Calculated properties

Q: What does r2SCAN+rVV10 give for tetrakis(dimethylamido)hafnium adsorbed on a full inhibitor layer of hexafluoroacetylacetone (enol) (bound by Hhfac + NH2* → C5HO2F6* + NH3; 1.7 per nm²) on amorphous Si3N4 with 4.3 NH2 and 4.3 NH per nm² (1.16 nm² cell) (remark: one patch of a glass that a learned potential made; the slab has a lower form)?
A: The d(H_mol···F_inh), shortest is 2.47 Å, the Hf height of the precursor above the pristine layer's top heavy atom is 1.3 Å and the Bader net charge of the adsorbate is 0.09 e.

Q: What does r2SCAN+rVV10 give for (cyclopentadienyl)tris(dimethylamido)hafnium adsorbed on a full inhibitor layer of hexafluoroacetylacetone (enol) (bound by Hhfac → C5HO2F6* + ½ H2; 2.5 per nm²) on bare Ru(0001) surface (1.57 nm² cell)?
A: The d(H_mol···F_inh), shortest is 2.37 Å, the Hf height of the precursor above the pristine layer's top heavy atom is 2.0 Å and the Bader net charge of the adsorbate is 0.33 e.